{"compound": "hexagonal NiCoRu2", "space_group": "P-6m2", "method": "PET-OMat-S (machine-learned potential)", "softest optical mode frequency at q = 0 (negative if unstable) [1/cm]": 114.6}
{"compound": "trigonal Ta10Ge7", "space_group": "P-31m", "system": "substitutional tin impurity at the germanium site (6-fold site), 1 in 14", "method": "r²SCAN+SOC", "substitution energy E_sub [eV]": 2.5}
{"compound": "tetragonal Sr4Sb2O", "space_group": "I4mm", "method": "PBE0", "calculated electronic band gap [eV]": 2.2}
{"compound": "orthorhombic Al3Ga3PSb5", "space_group": "Pmm2", "system": "neutral aluminum-site vacancy (site 3 of 3), 24-atom cell, from the pure elements", "method": "LAK", "remark": "doubtful: it includes the strain energy of another functional's geometry", "formation energy [eV]": 2.4}
{"compound": "monoclinic IrCaO4", "space_group": "P21/c", "system": "substitutional osmium impurity at the iridium site, 1 in 4", "method": "PBEsol", "N(E) within ~0.4 eV of E_F [states/eV per atom]": 0.594}
{"compound": "hexagonal SnNiNb", "space_group": "P63/mmc", "system": "neutral tin-site vacancy, 36-atom cell, from the pure elements", "method": "r²SCAN", "formation energy [eV]": 2.5}
{"compound": "triclinic ScSbSe2Te", "space_group": "P1", "method": "r²SCAN+D3(BJ)", "a [Å]": 3.998, "b-axis lattice constant [Å]": 7.005, "c lattice constant [Å]": 10.09}
{"compound": "La2Zn3Ga2", "space_group": "C2/m", "method": "SevenNet-0 (machine-learned potential)", "incompressibility [GPa]": 61}
{"compound": "triclinic NbTaCu3O8", "space_group": "P1", "method": "AM05", "remark": "not the ground state; doubtful: it includes the strain energy of another functional's geometry", "ΔE_mix vs. P-1 Cu3Nb2O8 and P-1 Cu3Ta2O8 [meV/atom]": 0.395}
{"compound": "Ni6ZnSn", "space_group": "P-6m2", "system": "neutral Zn-on-Ni antisite (site 1 of 2), 24-atom cell, from the pure elements", "method": "HSE06", "remark": "doubtful: it includes the strain energy of another functional's geometry", "formation energy [eV]": -0.2}
{"compound": "tetragonal CdAs2 (cadmium diarsenide)", "space_group": "P41212", "system": "(001)-oriented surface, 20.6 Å film", "method": "r²SCAN+D3(BJ)", "calculated electronic band gap [eV]": 1.3, "experiment": "bulk CdAs2 (I4122): band gap = 1.0 eV (298 K)"}
{"compound": "CaCl2 (calcium dichloride)", "system": "(101)-oriented film, about 14 Å thick, with Br for the outermost Cl", "method": "optB88-vdW", "IP [eV]": 6.9}
{"compound": "LaRhAsO", "space_group": "P4/nmm", "system": "(100) surface, 4.1 Å film", "method": "MACE-MPA-0 (machine-learned potential)", "specific surface energy [J m-2]": 0.8}
{"compound": "monoclinic NiCo2FeB4", "space_group": "Pm", "system": "substitutional aluminum impurity at the boron site (site 3 of 4), 1 in 16", "method": "AM05", "N(E) within ~0.4 eV of E_F [states/eV per atom]": 0.396}
{"compound": "triclinic Ir4P3N5", "space_group": "P1", "method": "r²SCAN", "remark": "doubtful: two programs disagree under PBEsol", "ΔE_mix vs. P21/c IrN2 and P21/c IrP2 [meV/atom]": 38.94}
{"compound": "SrBeAsH", "space_group": "P3m1", "method": "MS-B86bl", "remark": "doubtful: it includes the strain energy of another functional's geometry", "enthalpy of formation [eV/atom]": -0.7}
{"compound": "tetragonal Fe4VTi3", "space_group": "P4/mmm", "system": "(110)-oriented surface, 4.1 Å film", "method": "PBEsol", "work function Φ [eV]": 4.4}
{"compound": "Sr3ZrAl2O9", "space_group": "P-3m1", "system": "neutral O vacancy (next to 1 Al and 1 Zr), 45-atom cell", "method": "HSE06", "N(E) within ~0.4 eV of E_F [states/eV per atom]": 0.308}
{"compound": "monoclinic Nb10Ti", "space_group": "C2/m", "system": "(001)-oriented surface, 12.3 Å film", "method": "r²SCAN", "average nearest-neighbor distance [Å]": 2.720, "slab thickness d between the centres of the outermost atoms [Å]": 11.36, "shortest interatomic distance [Å]": 2.608}
{"compound": "Ru2O5", "space_group": "C2/m", "method": "r²SCAN", "a [Å]": 9.425, "b-axis lattice constant [Å]": 3.852, "c lattice constant [Å]": 5.990}
{"compound": "monoclinic NiCoY6Te2", "space_group": "Pm", "method": "HSE12s", "N(E) within ~0.4 eV of E_F [states/eV per atom]": 0.703, "ΔE_mix vs. P21/m Y3CoTe and P21/m Y3NiTe [meV/atom]": 5.352}
{"compound": "HgSe", "space_group": "Pmn21", "system": "(100) surface, 7.9 Å film", "method": "HSE06", "remark": "doubtful: a label or description may not fit the structure that was computed", "electron affinity (EA) [eV]": 4.4}
{"compound": "HfWCr4", "space_group": "F-43m", "system": "Cu substituting for Cr, 1 in 16", "method": "PBEsol", "N(E) within ~0.4 eV of E_F [states/eV per atom]": 0.955}
{"compound": "V", "space_group": "Im-3m", "system": "(10-10) surface, 11.1 Å film", "method": "r²SCAN", "specific surface energy [J m-2]": 2.9, "experiment": "V (bcc, Im-3m): mean surface energy = 2.5 J/m²"}
{"compound": "trigonal In3CuAg4", "space_group": "P3m1", "system": "(11-20)-oriented surface, 6.1 Å film", "method": "HSE06", "N(E) within ~0.2 eV of E_F [states/eV per atom]": 0.336}
{"compound": "CuAg4", "system": "(0001)-oriented film, about 11 Å thick ({111} on the underlying cubic axes), with Au for the outermost Ag", "method": "PBEsol+D3", "N(E) within ~0.2 eV of E_F [states/eV per atom]": 0.293}
{"compound": "Cs2RuO2Cl4", "space_group": "I4/mmm", "system": "(100) surface, 10.9 Å film", "method": "PBEsol", "electron affinity (EA) [eV]": 5.2}
{"compound": "monoclinic Nb2LaO6", "space_group": "C2/m", "system": "(110)-oriented surface, 11.0 Å film", "method": "PBEsol", "remark": "doubtful: the reference from which the result counts may be unsound", "specific surface energy [J m-2]": 0.8}
{"compound": "Ni2PtFe3", "system": "(110)-oriented film, about 7 Å thick (on the ordered crystal's own axes), with Mn for the outermost Fe", "method": "PBEsol", "work function Φ [eV]": 4.6}
{"compound": "YBr3 (yttrium(III) bromide)", "system": "neutral bromine antisite on the yttrium site in a sheet, 32-atom cell", "method": "MS1", "electron affinity (EA) [eV]": 6.6}
{"compound": "epsilon-iron monosilicide", "space_group": "P213", "system": "substitutional zinc impurity at the silicon site, 1 in 16", "method": "LDA", "remark": "doubtful: the moment doesn't fit the electron count, so bands are partly filled on this k-mesh", "calculated energy separation between the highest filled and lowest empty states [eV]": 0.000}
{"compound": "orthorhombic Ga2AlCu2Sc", "space_group": "Cccm", "method": "PET-OMat-S (machine-learned potential)", "atomic volume [Å3/atom]": 16}